Simulation summary

Q: What does r²SCAN give for PTeI (P3m1)?
A: The largest principal effective mass of holes is 0.75 m_0, the vertical energy spacing from the valence band edge to the next band below is 0.92 eV, the minimum CB to CB+1 separation ΔE_min around the CBM is 0.29 eV, the minimum splitting between the top two valence bands near the VBM is 0.79 eV and the ⟨m_h*⟩ parallel to the layers (r²SCAN) is 0.39 m_0.

Task: estimate the r²SCAN+rVV10 result for thallium selenite (P321).
Answer: largest principal effective mass of holes 1.80 m_0, vertical energy spacing from the valence band edge to the next band below 0.60 eV, minimum CB to CB+1 separation ΔE_min around the CBM 0.32 eV, minimum splitting between the top two valence bands near the VBM 0.53 eV, averaged effective mass of the heavier carrier type (electron or hole) 0.91 m_0 and heavier-to-lighter carrier mean effective mass ratio 1.17

Q: What does GGA-PBE give for CuAu2TaSe4 (P-42m)?
A: The largest principal effective mass of holes is 4.34 m_0, the valence-band DOS effective mass is 0.79 m_0, the vertical energy spacing from the valence band edge to the next band below is 0.30 eV and the minimum splitting between the top two valence bands near the VBM is 0.23 eV.

Task: estimate the r²SCAN result for lithium strontium indium nitride (LiSrInN2) (P2/m).
Answer: largest principal effective mass of holes 6.11 m_0, valence-band DOS effective mass 1.21 m_0, vertical energy spacing from the valence band edge to the next band below 0.15 eV and minimum splitting between the top two valence bands near the VBM 0.07 eV

Q: What does r²SCAN+rVV10 give for strontium hydride (Fm-3m)?
A: The largest principal effective mass of holes is 0.38 m_0, the vertical energy spacing from the valence band edge to the next band below is 3.00 eV, the minimum CB to CB+1 separation ΔE_min around the CBM is 5.00 eV and the minimum splitting between the top two valence bands near the VBM is 3.00 eV.

Q: What does r²SCAN give for BeSi2CN2 (Cm)?
A: The largest principal effective mass of holes is 5.26 m_0, the vertical energy spacing from the valence band edge to the next band below is 1.54 eV, the smallest direct gap between the first and second conduction bands near the band edge is 4.16 eV and the minimum splitting between the top two valence bands near the VBM is 0.82 eV.

Task: estimate the r²SCAN+rVV10 result for SrSnN2 (I-42d).
Answer: largest principal effective mass of holes 2.35 m_0, vertical energy spacing from the valence band edge to the next band below 0.67 eV, minimum CB to CB+1 separation ΔE_min around the CBM 2.49 eV, minimum splitting between the top two valence bands near the VBM 0.59 eV, splitting between the spin-up and spin-down conduction band minima 0.00 eV and splitting between the spin-up and spin-down valence band maxima 0.00 eV

Q: What does r²SCAN give for CuBO2 (I-42d) (remark: or more)?
A: The largest principal effective mass of holes is 50 m_0.

Q: What does r²SCAN give for scheelite-type silver perrhenate?
A: The largest principal effective mass of holes is 49.26 m_0, the vertical energy spacing from the valence band edge to the next band below is 0.20 eV, the minimum CB to CB+1 separation ΔE_min around the CBM is 0.16 eV, the minimum splitting between the top two valence bands near the VBM is 0.00 eV, the splitting between the spin-up and spin-down conduction band minima is 0.00 eV and the splitting between the spin-up and spin-down valence band maxima is 0.00 eV.

Q: What does r²SCAN give for silicon disulfide (P-4m2) (remark: or more)?
A: The largest principal effective mass of holes is 50 m_0.

Task: estimate the r²SCAN result for strontium zinc oxide (Pnma).
Answer: largest principal effective mass of holes 43.424 m_0 and vertical energy spacing from the valence band edge to the next band below 0.01 eV

Task: estimate the r²SCAN+rVV10 result for potassium yttrium indium telluride (KY2InTe4) (R-3m).
Answer: largest principal effective mass of holes 0.72 m_0, vertical energy spacing from the valence band edge to the next band below 1.01 eV, minimum CB to CB+1 separation ΔE_min around the CBM 0.10 eV, minimum splitting between the top two valence bands near the VBM 0.92 eV and n-type N_v*K* 6.1

Task: estimate the r²SCAN+rVV10 result for Mn3SeS2 (I4/mmm).
Answer: largest principal effective mass of holes 1.44 m_0, vertical energy spacing from the valence band edge to the next band below 0.11 eV, minimum CB to CB+1 separation ΔE_min around the CBM 0.10 eV and minimum splitting between the top two valence bands near the VBM 0.06 eV

Task: estimate the r²SCAN result for CaPb2GeS4 (R-3m).
Answer: largest principal effective mass of holes 0.42 m_0, vertical energy spacing from the valence band edge to the next band below 0.95 eV, minimum CB to CB+1 separation ΔE_min around the CBM 1.00 eV, minimum splitting between the top two valence bands near the VBM 0.70 eV and highest conduction- or valence-band effective mass m* in any direction 0.67 m_0

Q: What does r²SCAN give for calcium imide (R3m)?
A: The largest principal effective mass of holes is 0.94 m_0, the vertical energy spacing from the valence band edge to the next band below is 0.00 eV, the minimum CB to CB+1 separation ΔE_min around the CBM is 4.19 eV and the minimum splitting between the top two valence bands near the VBM is 0.00 eV.

Q: What does r²SCAN give for MgGa2Ge2O8 (Cmce)?
A: The largest principal effective mass of holes is 39.97 m_0, the vertical energy spacing from the valence band edge to the next band below is 0.02 eV, the minimum CB to CB+1 separation ΔE_min around the CBM is 3.03 eV, the minimum splitting between the top two valence bands near the VBM is 0.00 eV, the splitting between the spin-up and spin-down conduction band minima is 0.00 eV and the splitting between the spin-up and spin-down valence band maxima is 0.00 eV.